{"compound": "ZrMn6Ge6", "space_group": "P6/mmm", "method": "r2SCAN", "shear modulus [GPa]": 103, "Young's modulus [GPa]": 249, "Poisson ratio": 0.21, "density [g/cm³]": 7.74, "hydrostatic bulk modulus [GPa]": 144, "universal anisotropy index": 0.18}
{"compound": "MnGaTaO6", "space_group": "P4_2nm", "method": "r2SCAN+U", "shear modulus [GPa]": 119, "Young's modulus [GPa]": 305, "Poisson ratio": 0.28, "density [g/cm³]": 7.19, "hydrostatic bulk modulus [GPa]": 234, "universal anisotropy index": 1.3}